compound	system	method	remark	quadrupole coupling C_Q of ¹⁷O [MHz]
amorphous form of InGaZnO₄	O atom (bonded to 2 Ga and 1 Zn; 3.20 Å from the defect) at interstitial H (charge -1; as a hydroxyl; nearest metals Ga at 2.2 Å, Zn at 2.4 Å, Ga at 2.4 Å, In at 2.9 Å and Ga at 3.0 Å)	LAK on r²SCAN geometries	such values missed their lab check; a learned potential made the glass; metals trap two of the electrons, and in HSE06 such forms are almost never as stable as charge +1; includes a lasting rearrangement of the glass; the sign means little, as η is near 1	-3.93